With harmonic transition-state theory on optB88-vdW//rev-vdW-DF2, we obtain for the reaction Mo(C6H6)2* → Mo(cyclo[CCHCHCHCHCH])(C6H6)* + H* on Mo(321) precovered with 10.8 NH per nm² (1.67 nm² cell) (remark: the same calculation in rev-vdW-DF2 missed its lab check on clean surfaces' barriers; may be too fast, as any rise to the separated fragments isn't counted) a log10 of the reaction probability per collision from the gas (300 °C, if the layer doesn't block it) of -2.8.